DFT results

NaAu5Zn (I-4m2) | MACE-MPA-0 (machine-learned potential) (remark: without LO-TO splitting) | highest phonon wavenumber at q = 0 (without LO–TO splitting): 176 cm⁻¹
WMo2O8 (C2/m) | MACE-MPA-0 (machine-learned potential) | bulk modulus: 31 GPa
Sr2Cu2HgO2Se2 (I4/mmm) | PBEsol | theoretical density: 6.966 g/cc | mean distance to the closest neighbouring atom: 2.442 Å | length of lattice vector a: 4.321 Å | unit-cell parameter c: 17.70 Å | mean distance between the mercury site and the 4 closest atoms: 2.160 Å
Co3Ag4Cu (P2/m) | PBEsol | cell volume per atom: 14 Å^3/atom
Lu2Zr2S7 (Fd-3m) | HSE06 | calculated lowest direct bandgap: 1.350 eV
MoPt3 (Pm-3m), (001) in-plane biaxial strain of +1.5%, no out-of-plane cell relaxation | SevenNet-0 (machine-learned potential) | strain energy: 10.77 meV atom⁻¹ | average of the two in-plane principal stresses (tension taken as positive): 6.969 GPa
Nb2VCr (P4/mmm) | HSE06 (remark: without LO-TO splitting) | highest phonon wavenumber at q = 0 (without LO–TO splitting): 285 cm⁻¹
Ti3FeCu (Fmmm) | r2SCAN | N(E) within ~0.2 eV of E_F: 1.012 states/eV per atom
Ca2MnBr6 (R-3) | rev-vdW-DF2 | highest spin magnetic moment among all atomic sites: 4.400 μ_B
Pd2BiTe (P-6m2), -1.2% strain applied along the [1-100] axis | HISS | calculated band-gap energy: 0.0 eV
C8H18N2Se4 (C2/m) | rVV10 | ΔH_f: -0.1 eV per atom
Zr2Nb2B3 (C2/m) | r2SCAN+rVV10 | cell volume per atom: 15 Å^3/atom
C11H7N (P21), (001) plane strained biaxially by +1.5% | r2SCAN+D4 (remark: doubtful: the cell isn't fully relaxed) | average electron effective mass: 3.30 m0
TiNb3SSe7 (Pm) | HSE12s | highest spin magnetic moment among all atomic sites: 0.735 μ_B
Ti2W2Cu3 (P3m1) | r2SCAN | ΔH_f: 0.1 eV per atom
Ti2InN (R3m) | r2SCAN | calculated band-gap energy: 0.0 eV; vs measured: Ti2InN (Cr2AlC type, P63/mmc): band gap 0 eV (a metal, no gap)
HfTiS4 (C2/m) | r2SCAN+D3(BJ) | calculated band-gap energy: 0.6 eV
AgHgF5 (Immm) | r2SCAN | N(E) within ~0.2 eV of E_F: 0.383 states/eV per atom
Ni9GaGe2 (I4/mmm), ordered I4/mmm structure with 67% unlike-atom pairs | r2SCAN | theoretical density: 9.306 g/cc | mean distance to the closest neighbouring atom: 2.497 Å | length of lattice vector a: 5.000 Å | unit-cell parameter c: 21.22 Å
CaTiN2O8 (P-3) | PBEsol | static k value: 38
Hf2Cu2PbSiAs2 (P-4m2), lattice parameters set to Hf2Cu2GeSiAs2 values | r2SCAN+SOC | N(E) within ~0.2 eV of E_F: 0.135 states/eV per atom
BaPd2O4 (P21/m) | HSE06 | average distance from the O site to its first coordination shell: 1.909 Å
VMo2Se2Te4 (P3m1), on the lattice of HfMo2Se2Te4 | HISS | net magnetic moment μ: 0.1 μ_B/atom
C22H10Cl4N2 (P-1), under 2 GPa | HSE06+D3(BJ) | calculated band-gap energy: 2.0 eV
Ca4NiCu3 (Pmm2) | r2SCAN | N(E) within ~0.2 eV of E_F: 0.421 states/eV per atom
BiSbO2Se (Cmmm) | GW (G₀W₀@HSE06) | calculated band-gap energy: 0.5 eV
CuCr4AlSe8 (F-43m), +1% strain applied along the [110] axis | HSE06 | calculated band-gap energy: 0.9 eV
TaCo4Al5 (P4/mmm) | vdW-DF2 | N(E) within ~0.2 eV of E_F: 0.550 states/eV per atom
Ti2VNi3 (R-3m), lattice parameters set to Zr2VNi3 values | r2SCAN | mean distance to the closest neighbouring atom: 2.569 Å | mean distance between the titanium site and the 16 closest atoms: 2.950 Å
Mg6WO8 (Fm-3m) | MACE-MPA-0 (machine-learned potential) | Voigt–Reuss–Hill shear modulus: 74.90 GPa | aggregate Young's modulus Y (VRH): 188.2 GPa | elastic modulus C11: 203.2 GPa | elastic modulus C12: 91.68 GPa | elastic modulus C44: 91.25 GPa | ν_H: 0.257
IrSeBr (Pmmn), under 3 GPa | MACE-MPA-0+D3(BJ) (machine-learned potential) | cell volume per atom: 22 Å^3/atom
CdNbF6 (Fm-3m) | MS1 | cell volume per atom: 19 Å^3/atom